According to optB88-vdW//r2SCAN+rVV10, (cyclopentadienyl)tris(dimethylamido)hafnium adsorbed on amorphous HfO<sub>2</sub> bearing 6.7 fluorine atoms per square nanometer (surface cell area 1.19 nm²) (remark: not checked against measurements; one patch of a glass that a learned potential made; the slab has a lower form) has a molecular adsorption energy (negative if bound) of -2.21 eV.

According to r2SCAN+rVV10, RuO4 adsorbed on a full inhibitor layer of octylphosphonic acid (bound by OctPO3H2 → PC8H18O3* + ½ H2; 5.0 per nm²), less one molecule per cell, on clean TiN(100) (surface cell area 1.78 nm²) (remark: not checked against measurements; its electronic state is in doubt) has a molecular adsorption energy (negative if bound) of -5.22 eV.

At the optB88-vdW//r2SCAN+rVV10 level, WOCl4 adsorbed on a full inhibitor layer of (dimethylamino)trimethylsilane (bound by SiMe3(NMe2) → SiC5H14N* + ½ H2; 2.0 per nm²), less one molecule per cell, on clean W(110) (surface cell area 1.48 nm²) (remark: not checked against measurements) shows a molecular adsorption energy (negative if bound) of -4.18 eV.